Simulation summary

crystal & system & theory & remark & result \\
\hline
gas-phase reaction Mo(NEt2)4 → Mo(NHEt)(NEt2)3 + C2H4 & - & transition-state theory on r2SCAN-D4//PBE0-D3(BJ) & not checked against measurements & decadic logarithm of k∞ in s⁻¹ at a temperature of 200 °C -15.4; decadic logarithm of k∞ in s⁻¹ at a temperature of 300 °C -10.3; decadic logarithm of k∞ in s⁻¹ at a temperature of 400 °C -6.7 \\
In$_{0.5}$Ga$_{0.5}$As(110)–Al$_{2}$O$_{3}$ interface structure & Al atom (bonded to 3 O at 1.70 to 1.86 Å and 1 As at 2.45 Å; 1.3 Å into the amorphous Al2O3 from the interface) in a stack & PBEsol ΔSCF on HSE06 geometries & atoms' shifts narrowly missed their lab check; one small model of the interface; the alloy is an ordered stand-in; the frozen core made Al's shifts 12% off in test molecules & Al 2p core-level shift with respect to the mean binding energy in the a-Al$_{2}$O$_{3}$ interior -1.37 eV; Al 2p binding-energy shift in the initial-state approximation, referenced to the mean line inside the amorphous Al$_{2}$O$_{3}$ layer -0.65 eV; final-state screening component of the Al 2p XPS shift from the mean line in the bulk-like region of the amorphous Al$_{2}$O$_{3}$ -0.72 eV \\
polar orthorhombic (Pca21) Hf0.5Zr0.5O2 with Ga on 12.5% of the cation sites and compensating vacancies on 3.12% of the O sites & (111) film at 0% biaxial strain, one quasi-random Hf14Zr14Ga4O62 cell & r2SCAN & not checked against measurements; the polar phase is strongly distorted & average clamped static dielectric constant 24.4; static dielectric constant perpendicular to the film plane at constant strain 26.2; mean optical dielectric constant 4.70; clamped static relative permittivity along a (long axis) 20.1; clamped static relative permittivity along b 25.1; static dielectric constant parallel to the polarization axis c at constant strain 28.2 \\
F_1 on Pd(111) & - & transition-state theory on RPBE with PBEsol's prefactor & the same calculation in r2SCAN+rVV10 missed its lab check on barriers; the slab's magnetism may be an artefact; only a scale, as the barrier is under 3 kT & k$_{hop}$ per path along the easiest direction (T = 250 °C) 4.8e+11 s⁻¹; k$_{hop}$ per path along the easiest direction (T = 400 °C) 9.1e+11 s⁻¹ \\
reaction AlH$_{3}$I* + ScI$_{2}$* → AlH$_{2}$I* + ScHI$_{2}$* on the Al/Sc-terminated Al$_{3}$Sc(111) surface & - & RPBE//rev-vdW-DF2 & a pose with a barely broken bond is lower; the barrier may be too low, as DFT didn't follow the whole path; a lower minimum lies just before the saddle; the top lies below the separated reactants or products & activation energy E$_{a}$ (reference: reactants adsorbed separately) -0.60 eV \\
gas-phase dissociative ionization e⁻ + ZrCl3(OMe) → ZrCl2(OMe) + Cl⁺ + 2 e⁻ & - & B2GP-PLYP-D3(BJ)//ωB97X-D3(BJ) & not checked against measurements & 0 K thermochemical threshold energy 17.93 eV \\
pair of neutral Ne and Y atoms in vacuum & lowest state found, impact parameter b = 0, vs. E$_{cm}$ & scalar-relativistic LDA & not checked against measurements & r$_{min}$(E = 1 eV) 1.963 Å; r$_{min}$(E = 3 eV) 1.718 Å; r$_{min}$(E = 10 eV) 1.454 Å; r$_{min}$(E = 30 eV) 1.195 Å; r$_{min}$(E = 100 eV) 0.902 Å; r$_{min}$(E = 300 eV) 0.680 Å \\
otherwise clean Ge(001)-2×1 & reaction BH2* → BH* + H* (decomposition of an adsorbed fragment; the group's H moves to a surface Ge atom that is bonded to its site, and its B atom bonds to a surface Ge atom that is bonded to its site) at neighbouring atoms of two dimers in one row (Ge-BH2 and Ge-H), 2.56 nm² cell & rev-vdW-DF2//r2SCAN+rVV10 & not checked against measurements; other bonds change too; the surface rearranged as it relaxed & reaction energy (negative = exothermic) 0.38 eV \\
formation of HI* and OH* from H$_{2}$O* and I* on Si-terminated MoSi$_{2}$(10-11) (hexagonal phase) & - & harmonic transition-state theory on RPBE//rev-vdW-DF2 & - & common logarithm of the rate constant of the back reaction in s⁻¹ per site, at 300 °C and unit coverages 9.2 \\
EtCOOH adsorbed on amorphous HfO2 with 6.7 OH per nm² & adsorbed as the whole molecule, 0.84 per square nanometre & r2SCAN+rVV10 & not checked against measurements; one small patch, and a learned potential made the glass & ΔE$_{ads}$ (negative means binding) -1.50 eV \\
gas-phase ligand exchange between Ni(CH$_{2}$CHCH$_{2}$)$_{2}$ and AlH$_{3}$ to form NiH(CH$_{2}$CHCH$_{2}$) and AlH$_{2}$(CH$_{2}$CHCH$_{2}$) & - & PW6B95-D3(BJ)//ωB97X-D3(BJ) & not checked against measurements & enthalpy of the singlet transition state for step 2 of 2 relative to the separated reactants at 298 K -98.9 kJ mol⁻¹ \\
reaction AlH(Me-amd)* → Al(Me-amd)* + H* on Al/Ir-terminated IrAl(110) & Me-amd: N,N'-dimethylacetamidinate & harmonic transition-state theory on optB88-vdW//rev-vdW-DF2 & the same calculation in rev-vdW-DF2 missed its lab check on barriers; a bond is so stretched that an adsorbate may be little more than its pieces & log10(k$_{f}$/s⁻¹) at 200 °C 11.4; log10(k$_{f}$/s⁻¹) at 300 °C 11.8; log10(k$_{f}$/s⁻¹) at 400 °C 12.0 \\